Simulation summary

## ZrCp(NMe2)3 adsorbed on Ge(100)-(2×1), with one Cl on each dimer atom, coverage 0.78 per nm², intact
r2SCAN+rVV10 results
remark: the gap nearly closes, so it's sensitive to the cell and method; at best metastable, as a reacted form is lower in r2SCAN+rVV10
deformation energy of the surface: 0.01 eV
deformation energy of the adsorbate: 0.03 eV
interaction energy of the deformed adsorbate and surface: -0.69 eV
nonlocal dispersion term of the adsorption energy: -0.48 eV

## CH4 adsorbed on OH/H2O-terminated GaN(0001), 3 OH and 1 H2O per 4 top Ga atoms, coverage 0.95 per nm², intact
r2SCAN+rVV10 results
remark: the slab has an unscreened polarization field; the surface is metastable, as it has a lower form
deformation energy of the surface: 0.00 eV
deformation energy of the adsorbate: 0.00 eV
interaction energy of the deformed adsorbate and surface: -0.15 eV
nonlocal dispersion term of the adsorption energy: -0.09 eV
zero-point energy change on adsorption: 0.03 eV
highest harmonic wavenumber of the adsorbate: 3138 cm-1

## HCl adsorbed on 4H-SiC(0001) with monolayer OH termination of the top Si atoms, coverage 1.02 per nm², intact
r2SCAN+rVV10 results
remark: an idealized termination
deformation energy of the surface: 0.06 eV
deformation energy of the adsorbate: 0.02 eV
interaction energy of the deformed adsorbate and surface: -0.42 eV
nonlocal dispersion term of the adsorption energy: -0.11 eV
zero-point energy change on adsorption: 0.06 eV
highest harmonic wavenumber of the adsorbate: 2485 cm-1

## HNMe2 adsorbed on hydroxylated monoclinic HfO2(-111), with 2.3 terminal OH, 2.3 bridging OH and 2.3 H2O per nm², coverage 0.76 per nm², intact
r2SCAN+rVV10 results
deformation energy of the surface: 0.27 eV
deformation energy of the adsorbate: 0.04 eV
interaction energy of the deformed adsorbate and surface: -1.60 eV
nonlocal dispersion term of the adsorption energy: -0.35 eV

## HfBr4(ads) on bare α-phase MoO3(010), coverage 0.77 per nm², intact
r2SCAN+rVV10 results
deformation energy of the surface: 0.12 eV
deformation energy of the adsorbate: 0.26 eV
interaction energy of the deformed adsorbate and surface: -0.99 eV
nonlocal dispersion term of the adsorption energy: -0.46 eV
zero-point energy change on adsorption: 0.01 eV
highest harmonic wavenumber of the adsorbate: 262 cm-1

## GaF3 on α-cristobalite SiO2(101) with 4.9 single silanols per nm², coverage 0.61 per nm², intact
r2SCAN+rVV10 results
deformation energy of the surface: 0.32 eV
deformation energy of the adsorbate: 0.36 eV
interaction energy of the deformed adsorbate and surface: -2.41 eV
nonlocal dispersion term of the adsorption energy: -0.16 eV
zero-point energy change on adsorption: 0.03 eV
highest harmonic wavenumber of the adsorbate: 721 cm-1

## OH adsorbate on a clean CoSi2(111) substrate ending in a Si/Co/Si trilayer, coverage 0.91 per nm², intact
r2SCAN+rVV10 results
deformation energy of the surface: 0.18 eV
deformation energy of the adsorbate: 0.00 eV
interaction energy of the deformed adsorbate and surface: -4.10 eV
nonlocal dispersion term of the adsorption energy: -0.11 eV
zero-point energy change on adsorption: 0.15 eV
highest harmonic wavenumber of the adsorbate: 3723 cm-1

## HfCp2Cl2 adsorbed on hydroxylated anatase TiO2(001), with 4.7 terminal OH per nm², coverage 0.78 per nm², intact
r2SCAN+rVV10 results
remark: the real surface's reconstruction is left out
deformation energy of the surface: 0.21 eV
deformation energy of the adsorbate: 0.06 eV
interaction energy of the deformed adsorbate and surface: -1.21 eV
nonlocal dispersion term of the adsorption energy: -0.50 eV

## H2O2 on beta-Si3N4 (0001) having 6.0 OH/nm² plus 6.0 NH/nm², coverage 0.67 per nm², intact
r2SCAN+rVV10 results
remark: the surface is metastable, as it has a lower form
deformation energy of the surface: 0.13 eV
deformation energy of the adsorbate: 0.01 eV
interaction energy of the deformed adsorbate and surface: -0.88 eV
nonlocal dispersion term of the adsorption energy: -0.17 eV
zero-point energy change on adsorption: 0.07 eV
highest harmonic wavenumber of the adsorbate: 3735 cm-1

## SiMe3(OMe) adsorbed on Ru(0001), with a full layer of H in fcc hollows, coverage 0.99 per nm², intact
r2SCAN+rVV10 results
deformation energy of the surface: 0.00 eV
deformation energy of the adsorbate: 0.01 eV
interaction energy of the deformed adsorbate and surface: -0.54 eV
nonlocal dispersion term of the adsorption energy: -0.42 eV

## SiCl4 at bare θ-TaN(0001) with Ta termination, coverage 1.12 per nm², intact
r2SCAN+rVV10 results
remark: the surface is metastable, as it has a lower form; at best metastable, as a reacted form is lower in r2SCAN+rVV10
deformation energy of the surface: 0.12 eV
deformation energy of the adsorbate: 0.04 eV
interaction energy of the deformed adsorbate and surface: -0.95 eV
nonlocal dispersion term of the adsorption energy: -0.55 eV
zero-point energy change on adsorption: 0.01 eV
highest harmonic wavenumber of the adsorbate: 582 cm-1

## EtOH adsorbed on Si0.5Ge0.5(100)-(2×1), with one H on each dimer atom, coverage 0.82 per nm², intact
r2SCAN+rVV10 results
remark: one random arrangement of the alloy
deformation energy of the surface: 0.01 eV
deformation energy of the adsorbate: 0.01 eV
interaction energy of the deformed adsorbate and surface: -0.37 eV
nonlocal dispersion term of the adsorption energy: -0.20 eV

## trifluoroacetylacetone (enol) adsorbed on TiN(111), with a full layer of NH in the places of the next N, coverage 1.08 per nm², intact
r2SCAN+rVV10 results
remark: an idealized termination
deformation energy of the surface: 0.03 eV
deformation energy of the adsorbate: 0.03 eV
interaction energy of the deformed adsorbate and surface: -0.73 eV
nonlocal dispersion term of the adsorption energy: -0.45 eV

## EtCOOH adsorbed on Ir(111), with a quarter layer of O in fcc hollows (2×2), coverage 0.98 per nm², intact
r2SCAN+rVV10 results
remark: at best metastable, as a reacted form is lower in r2SCAN+rVV10
deformation energy of the surface: 0.09 eV
deformation energy of the adsorbate: 0.21 eV
interaction energy of the deformed adsorbate and surface: -1.62 eV
nonlocal dispersion term of the adsorption energy: -0.41 eV

## CO adsorbed on silicon (100)-(2×1) terminated with one H per dimer atom, coverage 0.85 per nm², intact
r2SCAN+rVV10 results
remark: at best metastable, as a reacted form is lower in r2SCAN+rVV10
deformation energy of the surface: 0.00 eV
deformation energy of the adsorbate: 0.00 eV
interaction energy of the deformed adsorbate and surface: -0.15 eV
nonlocal dispersion term of the adsorption energy: -0.11 eV
zero-point energy change on adsorption: 0.02 eV
highest harmonic wavenumber of the adsorbate: 2181 cm-1

## SiCl4/Ta(110), clean surface, coverage 0.81 per nm², intact
r2SCAN+rVV10 results
remark: at best metastable, as a reacted form is lower in r2SCAN+rVV10
deformation energy of the surface: 0.09 eV
deformation energy of the adsorbate: 0.02 eV
interaction energy of the deformed adsorbate and surface: -0.62 eV
nonlocal dispersion term of the adsorption energy: -0.47 eV
zero-point energy change on adsorption: 0.00 eV
highest harmonic wavenumber of the adsorbate: 607 cm-1

## acetic acid adsorbed on bare hexagonal La2O3(0001), coverage 0.83 per nm², intact
r2SCAN+rVV10 results
remark: at best metastable, as a reacted form is lower in r2SCAN+rVV10
deformation energy of the surface: 1.34 eV
deformation energy of the adsorbate: 2.58 eV
interaction energy of the deformed adsorbate and surface: -4.98 eV
nonlocal dispersion term of the adsorption energy: -0.30 eV

## bis(N,N'-diisopropylacetamidinato)cobalt adsorbed on hydroxylated α-Al2O3(0001), with 15.3 bridging OH per nm², coverage 0.73 per nm², intact
r2SCAN+rVV10 results
deformation energy of the surface: 0.04 eV
deformation energy of the adsorbate: 0.11 eV
interaction energy of the deformed adsorbate and surface: -1.39 eV
nonlocal dispersion term of the adsorption energy: -0.90 eV

## hexafluorobutadiene adsorbed on bare W(110), coverage 0.88 per nm², intact
r2SCAN+rVV10 results
remark: at best metastable, as a reacted form is lower in r2SCAN+rVV10
deformation energy of the surface: 0.25 eV
deformation energy of the adsorbate: 4.50 eV
interaction energy of the deformed adsorbate and surface: -7.93 eV
nonlocal dispersion term of the adsorption energy: -0.74 eV

## WCl6 on the bare (010) surface of orthorhombic NiSi (Pnma, b the shortest lattice parameter), coverage 0.89 per nm², intact
r2SCAN+rVV10 results
remark: the thin slab distorts; the surface is metastable, as it has a lower form; at best metastable, as a reacted form is lower in r2SCAN+rVV10
deformation energy of the surface: 0.44 eV
deformation energy of the adsorbate: 4.97 eV
interaction energy of the deformed adsorbate and surface: -8.93 eV
nonlocal dispersion term of the adsorption energy: -0.86 eV

## pyridine adsorbed on bare NiAl(110), coverage 1.08 per nm², intact
r2SCAN+rVV10 results
deformation energy of the surface: 0.11 eV
deformation energy of the adsorbate: 0.03 eV
interaction energy of the deformed adsorbate and surface: -1.28 eV
nonlocal dispersion term of the adsorption energy: -0.30 eV

## SiMe3(NMe2) adsorbed on bare Cu2O(111), coverage 0.81 per nm², intact
r2SCAN+rVV10 results
remark: the surface is metastable, as it has a lower form
deformation energy of the surface: 0.60 eV
deformation energy of the adsorbate: 0.32 eV
interaction energy of the deformed adsorbate and surface: -2.72 eV
nonlocal dispersion term of the adsorption energy: -0.53 eV

## Hf(NMe2)4 adsorbed on fluorinated β-Ga2O3(010), with 2.9 terminal F and 8.7 bridging F per nm², coverage 0.73 per nm², intact
r2SCAN+rVV10 results
remark: the surface is metastable, as it has a lower form; a bond of the surface opens
deformation energy of the surface: 2.15 eV
deformation energy of the adsorbate: 1.79 eV
interaction energy of the deformed adsorbate and surface: -7.95 eV
nonlocal dispersion term of the adsorption energy: -0.98 eV

## bis(1-dimethylamino-2-methyl-2-propoxo)nickel adsorbed on bare Cu(111), coverage 0.67 per nm², intact
r2SCAN+rVV10 results
remark: partly dissociated, with a bond stretched by over 18%
deformation energy of the surface: 0.24 eV
deformation energy of the adsorbate: 3.79 eV
interaction energy of the deformed adsorbate and surface: -5.80 eV
nonlocal dispersion term of the adsorption energy: -1.25 eV